| crystal | case | functional | remark | result |
|---|---|---|---|---|
| thermal Ru ALD (Ru(dmpd)2 + O2) on Ru(0001) | doses: 10 Pa for 2 s then 100 Pa for 10 s, with 5 s purges, dmpd: 2,4-dimethylpentadienyl | a mean-field microkinetic model on r2SCAN+rVV10//rev-vdW-DF2 (worse than guessing on published processes) | this model missed its lab check; the model has no sink for the precursor's carbon, so any that stays limits growth; no growth of Ru, with solid RuO2 favoured; that may be false, as this functional puts deposition too far uphill | net growth per cycle (GPC) of Ru at 100 °C 0.00 atoms/nm²; net growth per cycle (GPC) of Ru at 200 °C 0.00 atoms/nm² |
| thermal ALD of RuSi on Ru/Si-terminated CsCl-type RuSi(110) from RuCp2, then SiH2I2 | doses: 10 Pa for 2 s then 100 Pa for 10 s, with 5 s purges | a mean-field microkinetic model on optB88-vdW//rev-vdW-DF2 (worse than guessing on published processes) | this model missed its lab check; growth from the precursor alone may be false; the model has no sink for the precursor's carbon, so any that stays limits growth; some by-products' volatility is assumed; no growth of RuSi, with solid SiC favoured; that may be false, as this functional puts deposition too far uphill | net growth per cycle (GPC) of Ru at 100 °C 0.00 atoms/nm²; net growth per cycle (GPC) of Si at 100 °C 0.00 atoms/nm²; net growth per cycle (GPC) of Ru at 200 °C 0.00 atoms/nm²; net growth per cycle (GPC) of Si at 200 °C 0.00 atoms/nm² |